DFT results

formula  case  theory  remark  result
Sb substituting for Si at the coincidence interface of tetragonal WSi2(110) with Si-terminated 3C-SiC(111)  areal solute density 1/0.71 nm⁻², commensurate 4:9 surface cells, θ = 0.2°, ε(SiC) = -1.7%, -2.5%  DFT (r2SCAN)  not checked against measurements; an idealized interface, with no sites tried inside the SiC; includes a transfer of charge that parted faces wouldn't have  FS segregation energy on the SiC side of the fracture with respect to substitutional solute in bulk WSi2 (negative favors segregation) -3.81 eV
Al-for-W substitution at the CSL interface of tetragonal WSi2(110) and TiN(111) (Ti-terminated)  areal solute density 1/0.71 nm⁻², commensurate 4:9 surface cells, θ = 0.2°, ε(TiN) = 1.2%, 0.4%  DFT (r2SCAN)  not checked against measurements; an idealized interface, with no sites tried inside the TiN; the conductor would break within itself first  free-surface segregation energy from a substitutional site in bulk WSi2 (negative if bound), solute on the WSi2 fracture surface -3.61 eV